At the DFT (r2SCAN) level, amorphous InGaZnO₄ with one O atom replaced by N (oxygen position formerly bound to one gallium (1.83 Å) and two zinc atoms (1.93, 1.96 Å)) (remark: a learned potential made the glass; not checked against measurements, and a related check on crystals missed; a single hole may be bound too weakly; one site in one model) shows a (0/-1) acceptor level below the conduction band of 0.39 eV and a (0/-1) acceptor level above the valence band of 1.04 eV.

According to DD-PBE0, a self-trapped hole center in a-Ga₂O₃ (peroxide configuration, q = +2) (on atoms within a few Å of an O site at the top of the valence band, originally bonded to Ga at 1.76 Å, Ga at 1.83 Å) (remark: a learned potential made the glass; not checked against measurements, and a related check on crystals missed; one site in one model) has a (+2/0) transition level below the conduction band of 2.76 eV and a (+2/0) transition level above the valence band of 1.97 eV.

According to DFT (r2SCAN), hydrogen interstitial (H_i) in a-In-Ga-Zn-O with In:Ga:Zn = 5:1:3 (simulation cell of 168 atoms, sample ID 2) (remark: a learned potential made the glass; not checked against measurements; the RPA puts such levels lower in energy) has a (+1/-1) transition level below the conduction band minimum (most stable site for each charge state, hydride only for charge -1) of -1.18 eV and a depth of the thermodynamic transition level ε(+1/-1) below the CBM, using the most stable site for each charge of -1.10 eV.

At the HSE06 (relaxed in HSE06) level, fluorine incorporated in place of oxygen in an amorphous In-Ga-O network (In-to-Ga ratio of 1 to 5) (on a host O site, original nearest neighbours Ga (1.84 Å), Ga (1.87 Å) and In (2.09 Å)) (remark: a learned potential made the glass; not checked against measurements; one site in one model; includes a lasting rearrangement of the glass) shows a (+1/-1) transition level below the conduction band of -0.30 eV.